With rev-vdW-DF2, we obtain for the elementary step CH$_{2}$C(O)CHC(O)O* + O* → CHC(O)CHC(O)O* + OH* on Pt(111) (remark: this method missed its lab check) an activation barrier from the separately adsorbed reactants of 1.57 eV.
Calculations on aqueous HF$_{2}$⁻-induced Si–Si bond cleavage in Si(OH)$_{3}$–SiH$_{2}$CH$_{3}$, a cluster model for Si:C (associative alternative to the lowest reaction path identified, at 1 M etchant with 3 more explicit waters) with LC-ωPBE-D3(BJ)/SMD//B3LYP-D4 (remark: this method missed its lab check) yield a Gibbs energy barrier at 25 °C (largest rise from the reactants or any minimum reached first) of 107.6 kJ/mol.
With r²SCAN+rVV10, we obtain for an isolated Y atom on TiN(111) precovered with 1 ML of NH at the next-layer N positions (remark: it has partly or wholly broken a bond of the surface; an idealized termination) a distance to the nearest H atom (at its lowest site) of 2.08 Å, a height above the clean surface's outermost atom (at its lowest site) of 0.50 Å, a Bader charge (at its lowest site) of 2.01 e and a magnitude of its Hirshfeld spin moment (at its lowest site) of 0.00 μB.
Calculations on an O vacancy (charge 0; 1.0 Å into the amorphous Al2O3 from the interface; nearest its centre are As at 1.1 Å, Al at 1.8 Å and Al at 2.1 Å) in a stack of As-terminated In$_{0.5}$Ga$_{0.5}$As(001)/Al$_{2}$O$_{3}$ heterostructure with PBEsol on HSE06 geometries (remark: atoms' shifts narrowly missed their lab check; one small model of the interface; the alloy is an ordered stand-in; includes a wider rearrangement of the stack) yield an initial-state As 3d binding-energy shift caused by the defect (one atom 1.1 Å from the defect's centre) of -0.41 eV, an initial-state Al 2p binding-energy shift caused by the defect (one atom 1.8 Å from the defect's centre) of -0.14 eV, an initial-state Al 2p binding-energy shift caused by the defect (one atom 2.1 Å from the defect's centre) of -0.66 eV, an initial-state O 1s binding-energy shift caused by the defect (one atom 2.5 Å from the defect's centre) of -0.01 eV, an initial-state O 1s binding-energy shift caused by the defect (one atom 2.6 Å from the defect's centre) of -0.18 eV and an initial-state Al 2p binding-energy shift caused by the defect (one atom 2.7 Å from the defect's centre) of -0.52 eV.